[MACE-MPA-0 (machine-learned potential)] orthorhombic ordered Sn0.5Ge0.25Si0.25 (Ama2), Si_Ge^0, 32-atom cell, from the pure elements: defect formation energy = 0.16 eV